Relaxed structures from a DFT study of these cases:
- In on Si's site with added H near the interface of Si3N4 on Si(001)
- In on Si's site near the interface of Si3N4 on Si(001)

They can include metastable forms and reference structures, such as a clean host or a free molecule. Learned potentials proposed many of the starting structures, and made any amorphous part.

A periodic cell (H19InN72Si162, charge -2), relaxed in r2SCAN:
254
Lattice="11.5491 0 0 0 11.5491 0 0.5542 0.4135 28.1478" pbc="T T T"
N 6.866 3.533 0.019
Si 6.574 8.95 0.044
N 11.408 5.029 0.078
N 6.575 10.637 0.122
H 0.131 5.985 0.274
N 4.045 3.935 0.457
N 4.171 0.224 0.57
Si 9.725 0.463 0.786
Si 9.934 4.565 0.978
Si 9.727 8.468 0.971
Si 2.488 3.464 1.138
Si 5.646 3.804 1.206
Si 2.563 11.522 1.236
Si 2.824 7.737 1.306
Si 5.66 11.421 1.409
Si 5.215 7.841 1.535
Si 9.978 2.38 2.204
Si 2.136 5.678 2.324
Si 9.78 6.403 2.366
Si 5.891 5.817 2.492
Si 9.639 10.22 2.464
Si 5.998 1.931 2.564
Si 2.176 9.645 2.563
Si 2.279 1.816 2.693
Si 5.722 9.687 2.917
Si 8.04 2.193 3.698
Si 0.2 6.081 3.679
Si 7.877 6.073 3.75
Si 0.113 9.912 3.74
Si 0.217 2.177 3.765
Si 3.973 5.794 3.871
Si 7.829 9.877 3.928
Si 4.155 1.956 4.043
Si 3.848 9.756 4.208
Si 0.196 4.138 5.085
Si 7.936 4.107 5.094
Si 0.187 7.958 5.109
Si 0.181 0.257 5.158
Si 7.892 0.306 5.187
Si 7.854 7.916 5.208
Si 4.054 3.954 5.288
Si 3.958 7.724 5.303
Si 4.012 0.149 5.475
Si 9.815 0.234 6.537
Si 2.069 4.064 6.548
Si 6.03 4.065 6.543
Si 9.84 4.1 6.484
Si 9.819 7.904 6.492
Si 2.03 7.879 6.594
Si 5.939 7.872 6.579
Si 2.018 0.235 6.664
Si 6.021 0.221 6.658
Si 9.821 2.188 7.872
Si 2.061 5.968 7.942
Si 5.978 5.969 7.938
Si 9.824 6.01 7.875
Si 5.982 9.795 7.947
Si 9.812 9.832 7.853
Si 2.044 2.184 7.964
Si 5.987 2.179 7.957
Si 2.073 9.805 7.95
Si 4.016 2.191 9.27
Si 7.929 2.193 9.282
Si 11.683 2.193 9.315
Si 4.018 5.996 9.267
Si 7.92 6.015 9.258
Si 11.698 6 9.291
Si 4.027 9.817 9.281
Si 7.929 9.798 9.26
Si 11.683 9.804 9.271
Si 4.025 0.226 10.579
Si 7.918 0.214 10.554
Si 11.706 0.205 10.577
Si 7.915 4.133 10.648
Si 4.01 4.103 10.656
Si 11.701 4.125 10.679
Si 4.025 7.896 10.674
Si 7.91 7.902 10.663
Si 11.704 7.908 10.673
Si 2.08 0.254 11.911
Si 5.989 0.271 11.873
Si 9.807 11.702 11.95
Si 2.078 4.15 12.018
Si 5.969 4.157 11.962
Si 2.081 7.928 12.036
Si 5.974 7.922 12.023
Si 9.805 4.091 12.064
Si 9.803 7.807 12.076
Si 2.055 2.17 13.243
Si 5.995 2.194 13.197
Si 9.814 2.083 13.272
Si 9.804 9.776 13.33
Si 2.099 9.924 13.316
Si 5.97 9.938 13.264
Si 5.91 6.027 13.423
Si 2.13 6.047 13.457
Si 9.812 5.925 13.577
Si 7.87 2.021 14.512
Si 11.728 2.035 14.573
Si 4.054 10.171 14.609
Si 7.868 9.75 14.653
Si 11.721 9.784 14.689
In 4.042 2.474 14.777
Si 4.029 6.139 14.809
Si 7.785 5.833 14.873
Si 11.809 5.917 14.944
Si 4.125 8.291 15.863
Si 7.844 11.715 15.923
Si 11.666 11.721 15.999
Si 7.827 3.721 16.088
Si 11.783 3.776 16.114
Si 7.775 7.848 16.103
Si 4.03 0.33 16.236
Si 11.86 7.961 16.215
Si 4.005 3.61 17.025
H 4.05 5.098 17.001
H 9.622 9.759 17.152
Si 9.701 0.671 17.272
Si 9.809 3.161 17.265
Si 9.748 8.264 17.278
Si 5.899 8.476 17.415
Si 2.385 8.64 17.373
Si 6.045 11.619 17.436
Si 1.995 11.723 17.424
Si 6.202 3.082 17.746
Si 1.807 3.182 17.841
N 6.119 10.04 18.201
N 2.091 10.18 18.282
N 6.412 1.425 18.54
N 1.526 1.526 18.544
N 2.786 7.392 18.546
H 6.342 6.538 18.666
N 5.661 7.294 18.684
N 9.819 3.964 18.895
H 11.603 7.134 18.907
H 6.882 9.975 18.885
N 6.694 4.273 18.994
N 1.341 4.457 19.003
Si 4.197 6.792 19.396
Si 9.905 11.117 19.4
N 4.045 5.066 19.518
Si 1.376 7.292 19.54
N 11.115 9.853 19.464
Si 9.815 8.666 19.595
Si 8.26 4.022 19.71
Si 11.335 4.196 19.789
Si 1.232 10.098 19.801
Si 0.716 1.287 20.1
N 8.721 10.018 20.101
Si 5.405 4.249 20.214
N 10.607 0.784 20.332
Si 6.473 1.621 20.268
Si 2.486 4.854 20.291
H 9.99 1.57 20.507
N 1.633 8.688 20.565
N 5.144 2.649 20.722
N 7.858 2.581 20.68
N 0.464 2.853 20.691
N 1.77 6.301 20.831
H 4.013 10.201 20.887
N 1.565 11.473 20.851
N 9.313 7.725 20.996
N 8.415 5.018 21.123
H 6.13 8.616 21.069
N 4.185 7.154 21.189
N 10.973 5.034 21.299
Si 2.601 7.695 21.532
N 6.019 0.515 21.555
H 6.541 5.745 21.63
Si 8.357 9.177 21.591
N 5.806 5.052 21.703
Si 9.618 6.12 21.697
N 3.097 4.335 21.843
N 6.631 9.169 21.764
N 3.999 10.359 21.896
Si 8.308 3.569 22.038
Si 11.256 3.457 22.073
Si 4.898 1.753 22.17
Si 4.304 5.674 22.207
Si 2.656 11.432 22.235
Si 5.712 10.527 22.311
N 3.182 1.533 22.381
N 9.794 2.771 22.441
H 11.608 8.712 22.444
H 11.035 11.559 22.8
Si 2.516 3.067 22.854
N 11.324 7.955 23.056
N 2.431 8.053 23.123
N 0.833 3.007 23.24
N 8.979 9.52 23.228
N 9.308 6.397 23.434
N 5.452 2.009 23.828
N 7.991 3.788 23.752
Si 9.832 8.068 23.829
N 2.115 10.809 23.824
N 10.907 11.509 23.812
N 8.232 0.923 23.868
Si 9.108 2.396 23.945
N 4.231 5.927 23.917
Si 1.119 7.407 23.933
N 6.062 10.791 24.02
N 1.369 5.764 24.088
Si 9.243 11.06 24.173
H 4.448 7.897 24.256
Si 2.681 9.219 24.327
Si 6.596 0.854 24.445
N 3.094 3.503 24.39
H 0.605 5.246 24.512
Si 8.407 5.312 24.494
Si 2.839 5.181 24.739
N 4.313 8.795 24.712
Si 0.815 11.517 24.774
Si 11.986 2.716 24.857
N 7.057 6.288 24.894
Si 5.509 5.624 25.016
N 10.281 2.479 25.115
Si 4.484 2.779 25.075
N 1.417 8.403 25.335
Si 5.568 9.745 25.303
N 1.307 1.463 25.54
N 10.11 8.38 25.557
N 5.253 4.126 25.795
N 11.956 4.067 25.904
N 8.827 10.821 25.855
N 9.136 4.881 26.026
N 11.904 10.693 26.147
N 6.589 0.992 26.188
N 3.94 1.714 26.317
Si 10.32 3.711 26.27
N 6.994 8.827 26.284
Si 11.677 9.017 26.266
Si 6.778 7.065 26.448
Si 8.833 9.211 26.354
N 2.823 5.331 26.48
N 4.761 10.56 26.535
N 5.202 6.51 26.568
Si 2.321 1.705 26.939
Si 5.051 0.618 27.002
H 4.047 10.024 27.011
Si 8.019 11.929 27.026
Si 4.449 5.056 27.065
Si 1.427 4.568 27.154
H 10.289 3.267 27.66
Si 8.598 5.083 27.689
N 7.802 6.58 27.692
Si 12.012 11.068 27.822
N 9.049 1.332 27.882
N 2.07 3.175 27.929
H 3.003 8.34 28.022
N 11.617 9.237 28.031
N 2.053 11.874 27.993
H 7.756 2.978 28.111
H 8.39 7.313 28.079
N 8.854 8.994 28.063

A periodic cell (H19InN72Si162, charge -1, net moment 1 μB), relaxed in r2SCAN:
254
Lattice="11.5491 0 0 0 11.5491 0 0.5542 0.4135 28.1478" pbc="T T T"
N 6.869 3.53 0.022
Si 6.574 8.949 0.041
N 11.41 5.029 0.082
N 6.576 10.637 0.122
H 0.127 5.987 0.273
N 4.046 3.933 0.459
N 4.172 0.226 0.571
Si 9.727 0.462 0.785
Si 9.934 4.563 0.976
Si 9.728 8.467 0.969
Si 2.489 3.461 1.138
Si 5.648 3.801 1.206
Si 2.564 11.521 1.234
Si 2.823 7.735 1.306
Si 5.661 11.419 1.407
Si 5.215 7.84 1.533
Si 9.979 2.378 2.203
Si 2.135 5.674 2.321
Si 9.779 6.399 2.364
Si 5.89 5.815 2.489
Si 9.639 10.217 2.464
Si 6.001 1.925 2.565
Si 2.177 9.644 2.561
Si 2.279 1.812 2.695
Si 5.721 9.684 2.917
Si 8.043 2.184 3.702
Si 0.2 6.074 3.676
Si 7.876 6.067 3.747
Si 0.112 9.907 3.739
Si 0.215 2.171 3.766
Si 3.973 5.788 3.868
Si 7.829 9.87 3.928
Si 4.156 1.949 4.043
Si 3.848 9.751 4.207
Si 0.195 4.132 5.085
Si 7.935 4.101 5.091
Si 0.186 7.951 5.103
Si 0.18 0.249 5.161
Si 7.896 0.296 5.193
Si 7.854 7.908 5.205
Si 4.054 3.948 5.284
Si 3.958 7.717 5.298
Si 4.013 0.142 5.476
Si 9.818 0.218 6.546
Si 2.07 4.057 6.543
Si 6.029 4.057 6.539
Si 9.837 4.091 6.482
Si 9.82 7.892 6.487
Si 2.03 7.873 6.587
Si 5.939 7.864 6.573
Si 2.019 0.229 6.663
Si 6.022 0.212 6.659
Si 9.82 2.18 7.87
Si 2.06 5.963 7.934
Si 5.979 5.962 7.933
Si 9.824 6 7.873
Si 2.073 9.796 7.946
Si 5.983 9.784 7.945
Si 9.816 9.806 7.865
Si 2.044 2.178 7.961
Si 5.987 2.172 7.955
Si 4.016 2.182 9.266
Si 7.929 2.182 9.278
Si 11.683 2.183 9.311
Si 4.017 5.989 9.258
Si 7.917 6.003 9.257
Si 11.7 5.986 9.287
Si 4.027 9.813 9.274
Si 7.925 9.782 9.268
Si 11.694 9.787 9.282
Si 7.919 0.203 10.55
Si 4.024 0.219 10.574
Si 11.703 0.196 10.573
Si 4.007 4.099 10.646
Si 7.919 4.121 10.642
Si 11.697 4.114 10.674
Si 4.024 7.887 10.662
Si 7.911 7.884 10.672
Si 11.709 7.882 10.684
Si 2.079 0.244 11.901
Si 5.989 0.26 11.864
Si 5.969 4.133 11.949
Si 9.806 11.697 11.945
Si 2.078 4.125 12.011
Si 2.095 7.918 12.045
Si 5.965 7.919 12.018
Si 9.806 4.082 12.063
Si 9.805 7.802 12.084
Si 2.053 2.152 13.243
Si 5.995 2.178 13.194
Si 9.813 2.076 13.268
Si 9.803 9.775 13.33
Si 2.088 9.919 13.311
Si 5.978 9.933 13.261
Si 5.953 5.997 13.414
Si 2.093 6.012 13.465
Si 9.812 5.917 13.577
Si 7.87 2.022 14.506
Si 11.725 2.034 14.569
Si 4.053 10.17 14.58
Si 4.041 6.253 14.745
Si 7.87 9.753 14.656
Si 11.717 9.789 14.691
In 4.041 2.441 14.774
Si 7.803 5.833 14.892
Si 11.79 5.915 14.966
Si 4.129 8.333 15.909
Si 7.846 11.722 15.92
Si 11.664 11.728 16.002
Si 7.834 3.719 16.085
Si 11.772 3.773 16.113
Si 7.78 7.857 16.108
Si 4.034 0.312 16.229
Si 11.851 7.972 16.217
H 4.024 5.163 16.892
Si 3.998 3.664 16.987
H 9.619 9.768 17.142
Si 9.699 0.672 17.274
Si 9.806 3.16 17.272
Si 9.747 8.276 17.288
Si 5.921 8.492 17.438
Si 2.365 8.65 17.387
Si 6.049 11.635 17.433
Si 1.994 11.737 17.424
Si 6.198 3.115 17.735
Si 1.804 3.21 17.832
N 6.131 10.06 18.208
N 2.085 10.194 18.279
N 1.548 1.55 18.535
N 6.386 1.455 18.524
N 2.779 7.399 18.543
H 6.343 6.55 18.682
N 5.659 7.304 18.687
N 9.818 3.972 18.891
H 11.599 7.144 18.907
H 6.888 10.005 18.902
N 6.69 4.29 18.989
N 1.338 4.474 18.996
Si 4.192 6.8 19.4
Si 9.907 11.125 19.405
N 4.04 5.071 19.499
Si 1.37 7.299 19.546
N 11.115 9.86 19.461
Si 9.815 8.676 19.605
Si 8.257 4.033 19.708
Si 11.334 4.207 19.789
Si 1.23 10.109 19.806
Si 0.729 1.303 20.096
N 8.724 10.03 20.108
Si 5.4 4.263 20.215
N 10.619 0.803 20.31
Si 6.465 1.635 20.261
Si 2.485 4.863 20.291
H 10.001 1.587 20.494
N 1.634 8.697 20.562
N 7.855 2.589 20.668
N 5.139 2.662 20.718
N 0.474 2.867 20.686
N 1.768 6.309 20.833
N 1.569 11.485 20.846
H 4.015 10.218 20.883
N 9.309 7.731 20.995
N 8.414 5.024 21.12
H 6.126 8.617 21.076
N 4.182 7.16 21.185
N 10.972 5.041 21.296
N 6.015 0.524 21.544
Si 2.6 7.704 21.535
H 6.541 5.757 21.628
Si 8.355 9.184 21.598
N 5.803 5.067 21.697
Si 9.617 6.127 21.699
N 3.1 4.344 21.838
N 6.629 9.177 21.763
N 3.998 10.367 21.894
Si 8.31 3.572 22.033
Si 11.257 3.462 22.071
Si 4.897 1.762 22.168
Si 4.303 5.683 22.213
Si 2.658 11.441 22.237
Si 5.711 10.536 22.309
N 3.182 1.542 22.376
N 9.795 2.769 22.43
H 11.608 8.729 22.463
H 11.038 11.559 22.801
Si 2.517 3.075 22.852
N 11.323 7.956 23.054
N 2.43 8.058 23.123
N 0.834 3.014 23.237
N 8.979 9.523 23.23
N 9.308 6.4 23.434
N 7.995 3.791 23.745
N 5.453 2.014 23.825
Si 9.833 8.07 23.832
N 2.115 10.815 23.822
N 10.907 11.51 23.812
N 8.233 0.926 23.866
Si 9.111 2.397 23.939
N 4.231 5.933 23.919
Si 1.119 7.41 23.934
N 6.063 10.798 24.017
N 1.369 5.768 24.089
Si 9.244 11.063 24.175
H 4.449 7.902 24.256
Si 2.682 9.224 24.327
Si 6.598 0.859 24.445
N 3.096 3.509 24.388
H 0.606 5.251 24.516
Si 8.407 5.314 24.493
Si 2.838 5.185 24.742
N 4.314 8.802 24.709
Si 0.815 11.521 24.775
Si 11.989 2.721 24.855
N 7.057 6.29 24.894
Si 5.509 5.628 25.018
N 10.284 2.484 25.108
Si 4.484 2.782 25.074
N 1.418 8.408 25.335
Si 5.57 9.75 25.301
N 1.307 1.466 25.539
N 10.112 8.383 25.558
N 5.254 4.128 25.795
N 11.957 4.07 25.905
N 8.827 10.824 25.855
N 9.135 4.881 26.024
N 11.904 10.696 26.147
N 6.59 0.995 26.188
N 3.94 1.717 26.316
Si 10.32 3.713 26.267
N 6.996 8.83 26.285
Si 11.678 9.019 26.266
Si 6.779 7.066 26.448
Si 8.834 9.213 26.354
N 2.824 5.332 26.483
N 4.764 10.564 26.535
N 5.203 6.511 26.57
Si 2.322 1.707 26.939
Si 5.052 0.622 27.001
H 4.047 10.029 27.007
Si 8.019 11.93 27.026
Si 4.451 5.057 27.067
Si 1.428 4.569 27.155
H 10.286 3.264 27.656
Si 8.597 5.082 27.687
N 7.801 6.579 27.694
Si 12.013 11.068 27.823
N 9.05 1.331 27.885
N 2.069 3.175 27.932
H 3 8.342 28.023
N 11.619 9.238 28.032
N 2.053 11.875 27.993
H 7.759 2.975 28.111
H 8.391 7.311 28.08
N 8.854 8.994 28.063

A periodic cell (H19InN72Si162), relaxed in HSE06:
254
Lattice="11.5491 0 0 0 11.5491 0 0.5542 0.4135 28.1478" pbc="T T T"
N 6.878 3.534 0.033
Si 6.569 8.948 0.034
N 11.425 5.012 0.097
N 6.567 10.634 0.124
H 0.107 5.986 0.242
N 4.053 3.943 0.459
N 4.169 0.23 0.574
Si 9.721 0.46 0.786
Si 9.943 4.559 0.98
Si 9.726 8.472 0.963
Si 2.501 3.467 1.135
Si 5.651 3.808 1.206
Si 2.563 11.528 1.236
Si 2.83 7.741 1.329
Si 5.656 11.42 1.407
Si 5.219 7.846 1.55
Si 9.978 2.378 2.203
Si 2.141 5.674 2.321
Si 9.787 6.403 2.36
Si 5.895 5.819 2.491
Si 9.641 10.22 2.464
Si 6 1.93 2.566
Si 2.183 9.655 2.573
Si 2.282 1.821 2.697
Si 5.723 9.693 2.924
Si 8.045 2.192 3.703
Si 0.207 6.083 3.672
Si 7.882 6.076 3.743
Si 0.115 9.918 3.74
Si 0.215 2.183 3.767
Si 3.977 5.797 3.866
Si 7.833 9.882 3.931
Si 4.159 1.96 4.046
Si 3.851 9.766 4.216
Si 0.196 4.148 5.084
Si 7.939 4.115 5.091
Si 0.192 7.96 5.098
Si 0.179 0.262 5.162
Si 7.901 0.308 5.195
Si 7.857 7.916 5.2
Si 4.057 3.962 5.285
Si 3.962 7.726 5.293
Si 4.016 0.157 5.482
Si 2.071 4.076 6.541
Si 6.033 4.077 6.536
Si 9.84 4.115 6.483
Si 9.825 7.902 6.477
Si 9.821 0.234 6.553
Si 2.034 7.886 6.582
Si 5.942 7.878 6.567
Si 2.018 0.247 6.663
Si 6.028 0.23 6.66
Si 9.823 2.206 7.867
Si 2.062 5.981 7.935
Si 5.98 5.98 7.933
Si 9.825 6.026 7.88
Si 2.075 9.81 7.938
Si 5.987 9.797 7.937
Si 9.819 9.808 7.857
Si 2.044 2.2 7.957
Si 5.992 2.194 7.95
Si 4.018 2.209 9.256
Si 7.932 2.212 9.272
Si 11.684 2.212 9.307
Si 4.019 6.016 9.26
Si 7.913 6.033 9.262
Si 11.706 6.017 9.294
Si 4.03 9.832 9.262
Si 7.928 9.787 9.259
Si 11.696 9.793 9.273
Si 7.938 0.218 10.516
Si 11.688 0.21 10.54
Si 4.026 0.242 10.553
Si 4.009 4.122 10.643
Si 7.924 4.151 10.643
Si 11.694 4.144 10.676
Si 4.026 7.918 10.664
Si 7.902 7.909 10.693
Si 11.721 7.908 10.706
Si 2.062 0.256 11.85
Si 6.008 0.269 11.812
Si 5.968 4.188 11.949
Si 9.807 11.704 11.93
Si 2.08 4.183 12.008
Si 5.948 7.969 12.043
Si 9.806 4.097 12.069
Si 9.805 7.81 12.091
Si 2.116 7.972 12.07
Si 6.082 2.184 13.125
Si 1.968 2.163 13.171
Si 9.814 2.076 13.255
Si 9.801 9.789 13.319
Si 2.099 9.998 13.332
Si 5.973 10.007 13.28
Si 5.952 6.046 13.443
Si 2.1 6.064 13.494
Si 9.815 5.922 13.587
Si 7.892 2.015 14.517
In 4.039 2.499 14.527
Si 11.705 2.033 14.577
Si 4.056 10.451 14.605
Si 7.875 9.762 14.656
Si 11.711 9.794 14.68
Si 4.045 6.431 14.812
Si 7.808 5.841 14.906
Si 11.79 5.923 14.981
Si 4.133 8.573 15.924
Si 7.857 11.716 15.932
H 4.061 5.485 15.966
Si 11.642 11.718 15.995
Si 7.848 3.709 16.086
Si 11.774 3.764 16.117
Si 7.788 7.869 16.107
Si 11.844 7.984 16.214
Si 4.034 0.466 16.533
Si 4.011 2.907 16.979
H 9.622 9.798 17.145
Si 9.705 0.669 17.3
Si 9.81 3.146 17.286
Si 9.748 8.304 17.294
Si 5.937 8.498 17.447
Si 2.343 8.659 17.393
Si 6.137 11.595 17.532
Si 1.905 11.703 17.489
Si 6.276 2.994 17.752
Si 1.753 3.097 17.843
N 6.206 10.021 18.265
N 2.036 10.166 18.308
N 2.766 7.377 18.502
N 6.542 1.389 18.594
N 1.415 1.484 18.574
H 6.302 6.496 18.594
N 5.625 7.253 18.616
N 9.81 3.949 18.896
H 11.6 7.123 18.859
N 6.684 4.225 18.966
N 1.345 4.393 18.979
H 6.959 9.95 18.959
N 4.032 5.015 19.414
Si 4.171 6.752 19.357
Si 9.886 11.115 19.446
Si 1.366 7.27 19.515
N 11.093 9.853 19.491
Si 9.796 8.671 19.617
Si 8.251 4.013 19.726
Si 11.328 4.173 19.794
Si 1.203 10.081 19.843
N 8.698 10.011 20.109
Si 0.665 1.262 20.16
Si 5.379 4.212 20.18
Si 6.504 1.615 20.318
Si 2.496 4.82 20.253
N 10.565 0.768 20.4
N 1.621 8.65 20.549
H 9.956 1.543 20.639
N 5.135 2.612 20.699
N 7.856 2.603 20.718
N 0.448 2.844 20.708
N 1.771 6.263 20.785
H 4.018 10.206 20.903
N 1.544 11.454 20.879
N 9.301 7.729 21.001
N 8.408 5.033 21.117
N 4.17 7.114 21.142
H 6.106 8.579 21.138
N 10.967 5.035 21.285
Si 2.59 7.655 21.517
N 6.03 0.51 21.579
N 5.793 5.034 21.643
H 6.543 5.708 21.563
Si 8.347 9.172 21.615
Si 9.618 6.128 21.704
N 3.114 4.316 21.804
N 6.625 9.168 21.785
N 4.002 10.368 21.909
Si 11.254 3.475 22.089
Si 8.309 3.599 22.062
Si 4.891 1.74 22.176
Si 4.307 5.65 22.188
Si 5.712 10.525 22.338
Si 2.655 11.428 22.255
N 3.176 1.53 22.373
N 9.79 2.796 22.454
H 11.611 8.711 22.469
Si 2.518 3.066 22.845
H 11.03 11.56 22.815
N 11.321 7.932 23.046
N 2.431 8.041 23.105
N 0.838 3.022 23.241
N 8.988 9.524 23.231
N 9.305 6.401 23.435
N 5.449 2.002 23.826
N 7.99 3.8 23.766
Si 9.836 8.069 23.832
N 2.109 10.806 23.826
N 10.905 11.517 23.825
N 8.235 0.93 23.882
N 4.247 5.914 23.894
Si 1.121 7.396 23.929
Si 9.108 2.404 23.959
N 6.068 10.788 24.037
N 1.385 5.756 24.086
Si 9.245 11.066 24.187
H 4.446 7.899 24.265
Si 2.677 9.214 24.314
N 3.104 3.499 24.375
Si 6.597 0.852 24.454
H 0.635 5.24 24.534
Si 8.413 5.321 24.509
Si 2.856 5.174 24.735
N 4.307 8.804 24.705
Si 0.815 11.523 24.78
Si 11.994 2.723 24.86
N 7.061 6.288 24.904
Si 5.513 5.624 25.013
N 10.289 2.496 25.117
Si 4.486 2.772 25.075
N 1.409 8.407 25.316
Si 5.565 9.743 25.316
N 1.311 1.466 25.541
N 10.11 8.39 25.553
N 5.248 4.126 25.788
N 11.965 4.074 25.907
N 8.82 10.822 25.861
N 9.147 4.894 26.035
N 11.912 10.696 26.15
N 6.586 0.991 26.194
N 3.942 1.709 26.316
Si 10.33 3.723 26.278
N 6.991 8.826 26.294
Si 11.676 9.023 26.258
Si 8.831 9.213 26.357
N 2.83 5.325 26.474
Si 6.776 7.061 26.454
N 5.199 6.506 26.557
N 4.763 10.554 26.55
Si 2.326 1.705 26.943
Si 5.052 0.615 27.006
H 4.034 10.029 27.011
Si 8.014 11.928 27.033
Si 4.452 5.051 27.061
Si 1.439 4.564 27.157
H 10.291 3.263 27.667
Si 8.599 5.088 27.696
N 7.792 6.58 27.707
Si 12.011 11.067 27.824
N 9.044 1.327 27.893
N 2.084 3.175 27.934
H 3.008 8.348 28.048
N 11.613 9.242 28.024
N 2.047 11.88 28.002
H 7.768 2.98 28.123
H 8.382 7.317 28.081
N 8.85 8.991 28.063
